| compound | case | theory | remark | theoretical mean energy of the majority-spin Ga p level in the gap (above the valence band edge) [eV] | theoretical bottom of the majority-spin Ga p level in the gap (above the valence band edge) [eV] | theoretical top of the majority-spin Ga p level in the gap (above the valence band edge) [eV] | occupancy of the majority-spin Ga p level in the band gap [%] | share on Ga of the majority-spin Ga p level in the gap [%] |
|---|---|---|---|---|---|---|---|---|
| cubic SiC (3C, F-43m) doped with 4.5×10²⁰ cm⁻³ Ga (0.926% of the C sites) | periodically doped with neutral impurities, r2SCAN cell parameters from before doping, excluding SOC | LAK on r²SCAN geometries | not checked against measurements | 0.85 | 0.81 | 0.90 | 100 | 29 |
| 4H-SiC (P63mc) with Ga on 1.56% of the C sites (7.6×10²⁰ cm⁻³) | periodic array of neutral dopants, site beside 4 Si (hexagonal), at the undoped r2SCAN lattice, site symmetry 3m, no spin-orbit coupling | HSE06 on r²SCAN geometries | not checked against measurements; another form is close in energy, and other methods may prefer it | 0.83 | 0.60 | 1.08 | 100 | 30 |